* electron-induced heterolytic cleavage AlOCl₂ → AlOCl⁺ + Cl⁻ in the gas phase: CCSD(T)//ωB97X-D3(BJ) (remark: not checked against measurements) minimum energy thermochemically required for the reaction at 0 K 9.68 eV
* gas-phase dissociative ionization e⁻ + SiH3(CH2Ph) → SiH2(CH2Ph)⁺ (rearranged) + H + 2 e⁻: B2GP-PLYP-D3(BJ)//ωB97X-D3(BJ) (remark: not checked against measurements) minimum energy thermochemically required for the reaction at 0 K 10.21 eV
* gas-phase dissociative electron attachment e⁻ + Zr(SiMe3)Cl3 → Zr(SiMe3)Cl2⁻ + Cl: ωB97M-V//ωB97X-D3(BJ) (remark: not checked against measurements) minimum energy thermochemically required for the reaction at 0 K 3.65 eV
* the gas-phase dissociative electron attachment e⁻ + Zr(NMe2)(OH)2 → Zr(NMe2)(OH)⁻ + OH: B2GP-PLYP-D3(BJ)//ωB97X-D3(BJ) (remark: not checked against measurements; spin-contaminated) minimum energy thermochemically required for the reaction at 0 K 5.31 eV
* CHF₂⁺ + CF₂⁻ channel in the electron-impact ion-pair dissociation of gas-phase CHF₂CF₂, parent molecule: 1,1,2,2-tetrafluoroethyl radical: CCSD(T)//ωB97X-D3(BJ) (remark: not checked against measurements) minimum energy thermochemically required for the reaction at 0 K 10.80 eV
* gas-phase electron-impact dissociative ionization CuF₂ + e⁻ → F⁺ + CuF + 2e⁻: PBE0-D3(BJ)//ωB97X-D3(BJ) (remark: not checked against measurements) minimum energy thermochemically required for the reaction at 0 K 21.24 eV
* the gas-phase dissociative ionization e⁻ + Si(NMe2)3(OEt) → Si(NMe2)2(OEt) + NMe2⁺ + 2 e⁻: PBE0-D3(BJ)//ωB97X-D3(BJ) (remark: not checked against measurements; a ground state's spin is unsure; the ion is taken intact, though it has a lower isomer) minimum energy thermochemically required for the reaction at 0 K 12.74 eV
* WCl⁺ + OH⁻ channel in the electron-impact ion-pair dissociation of gas-phase WCl(OH): B2GP-PLYP-D3(BJ)//ωB97X-D3(BJ) (remark: not checked against measurements; a ground state's spin is unsure) minimum energy thermochemically required for the reaction at 0 K 11.37 eV
* gas-phase dissociative electron attachment e⁻ + GeMe3(SMe) → GeMe2(SMe) + CH3⁻: r2SCAN-D4//ωB97X-D3(BJ) (remark: not checked against measurements) minimum energy thermochemically required for the reaction at 0 K 3.15 eV
* gas-phase dissociative ionization e⁻ + Te(iPr)Cl → Te(iPr) + Cl⁺ + 2 e⁻: B2GP-PLYP-D3(BJ)//ωB97X-D3(BJ) (remark: not checked against measurements; a structure keeps a stray imaginary mode) minimum energy thermochemically required for the reaction at 0 K 15.51 eV
* gas-phase ion-pair formation e⁻ + Rh(acac)(C2H4)2 → Rh(acac)(C2H4)⁻ + C2H4⁺ + e⁻, acac: acetylacetonato: B2GP-PLYP-D3(BJ)//ωB97X-D3(BJ) (remark: not checked against measurements) minimum energy thermochemically required for the reaction at 0 K 11.29 eV
* the gas-phase dissociative ionization e⁻ + Ir(SiH3)(CO) → Ir(CO) + SiH3⁺ + 2 e⁻: CCSD(T)//ωB97X-D3(BJ) (remark: not checked against measurements; includes a large, rough spin-orbit shift) minimum energy thermochemically required for the reaction at 0 K 11.01 eV
* the gas-phase ion-pair formation e⁻ + IrMeF2 → IrMeF⁺ (rearranged) + F⁻ + e⁻: B2GP-PLYP-D3(BJ)//ωB97X-D3(BJ) (remark: not checked against measurements) minimum energy thermochemically required for the reaction at 0 K 9.46 eV
* gas-phase ion-pair formation e⁻ + GaH2Et → GaH2⁻ + C2H5⁺ + e⁻: ωB97M-V//ωB97X-D3(BJ) (remark: not checked against measurements) minimum energy thermochemically required for the reaction at 0 K 9.81 eV
* gas-phase ion-pair formation e⁻ + Te(NMe2)(OH) → Te(OH)⁻ + NMe2⁺ + e⁻: PBE0-D3(BJ)//ωB97X-D3(BJ) (remark: not checked against measurements; a ground state's spin is unsure; the ion is taken intact, though it has a lower isomer) minimum energy thermochemically required for the reaction at 0 K 8.84 eV
* gas-phase dissociative ionization e⁻ + Si(NMe2)(OMe)3 → Si(OMe)3 + NMe2⁺ + 2 e⁻: ωB97M-V//ωB97X-D3(BJ) (remark: not checked against measurements; a ground state's spin is unsure; the ion is taken intact, though it has a lower isomer) minimum energy thermochemically required for the reaction at 0 K 13.28 eV
* the gas-phase ion-pair formation e⁻ + SO(OH)2 → S(OH)2⁺ + O⁻ + e⁻, parent molecule: sulfurous acid: ωB97M-V//ωB97X-D3(BJ) (remark: not checked against measurements) minimum energy thermochemically required for the reaction at 0 K 12.24 eV
* gas-phase ion-pair formation e⁻ + InMe(SH) → InMe⁺ + SH⁻ + e⁻: PBE0-D3(BJ)//ωB97X-D3(BJ) (remark: not checked against measurements) minimum energy thermochemically required for the reaction at 0 K 7.01 eV
* the gas-phase ion-pair formation e⁻ + HfCp2 → HfCp⁺ + Cp⁻ + e⁻: B2GP-PLYP-D3(BJ)//ωB97X-D3(BJ) (remark: not checked against measurements; a ground state's spin is unsure) minimum energy thermochemically required for the reaction at 0 K 8.87 eV
* the gas-phase dissociative ionization e⁻ + GeH3(SiMe3) → GeH2(SiMe3)⁺ + H + 2 e⁻: B2GP-PLYP-D3(BJ)//ωB97X-D3(BJ) (remark: not checked against measurements) minimum energy thermochemically required for the reaction at 0 K 10.23 eV
* dissociative attachment process e + SeBr₄ → Br⁻ + SeBr₃ in the gas phase: ωB97M-V//ωB97X-D3(BJ) (remark: not checked against measurements) minimum energy thermochemically required for the reaction at 0 K -2.14 eV
* electron-impact cracking of IrH(CO) gas to Ir(CO)⁺ + H + 2e⁻: PBE0-D3(BJ)//ωB97X-D3(BJ) (remark: not checked against measurements; includes a large, rough spin-orbit shift) minimum energy thermochemically required for the reaction at 0 K 11.26 eV
* gas-phase dissociative electron attachment e⁻ + disilazane → SiH3NHSiH2 + H⁻: B2GP-PLYP-D3(BJ)//ωB97X-D3(BJ) (remark: not checked against measurements) minimum energy thermochemically required for the reaction at 0 K 3.27 eV
* dissociative attachment process e + InH₂(NH₂) → H⁻ + InH(NH₂) in the gas phase: B2GP-PLYP-D3(BJ)//ωB97X-D3(BJ) (remark: not checked against measurements) minimum energy thermochemically required for the reaction at 0 K 2.46 eV
* the gas-phase dissociative electron attachment e⁻ + SiF2Br → SiFBr + F⁻: r2SCAN-D4//ωB97X-D3(BJ) (remark: not checked against measurements) minimum energy thermochemically required for the reaction at 0 K 1.57 eV
* dissociative attachment process e + GeOI → I⁻ + GeO in the gas phase: ωB97M-V//ωB97X-D3(BJ) (remark: not checked against measurements) minimum energy thermochemically required for the reaction at 0 K -2.72 eV
* gas-phase dissociative electron attachment e⁻ + 1-C4H8 → CH3CH2CHCH⁻ + H, parent molecule: 1-butene: ωB97M-V//ωB97X-D3(BJ) (remark: not checked against measurements) minimum energy thermochemically required for the reaction at 0 K 3.95 eV
* gas-phase ion-pair formation e⁻ + InMe2(CH2SiMe3) → InMe2⁺ + CH2SiMe3⁻ + e⁻: r2SCAN-D4//ωB97X-D3(BJ) (remark: not checked against measurements) minimum energy thermochemically required for the reaction at 0 K 7.71 eV
* gas-phase electron-impact dissociative ionization Al(PH₃) + e⁻ → PH₃⁺ + Al + 2e⁻: ωB97M-V//ωB97X-D3(BJ) (remark: not checked against measurements) minimum energy thermochemically required for the reaction at 0 K 10.08 eV
* gas-phase ion-pair formation e⁻ + SiMe(NMe2)3 → Si(NMe2)3⁺ + CH3⁻ + e⁻: B2GP-PLYP-D3(BJ)//ωB97X-D3(BJ) (remark: not checked against measurements) minimum energy thermochemically required for the reaction at 0 K 8.71 eV
* the gas-phase dissociative ionization e⁻ + GeCl3(NEt2) → GeCl2(NEt2) + Cl⁺ + 2 e⁻: r2SCAN-D4//ωB97X-D3(BJ) (remark: not checked against measurements) minimum energy thermochemically required for the reaction at 0 K 16.64 eV
* gas-phase dissociative electron attachment e⁻ + GaMe3(C2H4) → GaMe2(C2H4) + CH3⁻: CCSD(T)//ωB97X-D3(BJ) (remark: not checked against measurements) minimum energy thermochemically required for the reaction at 0 K 2.73 eV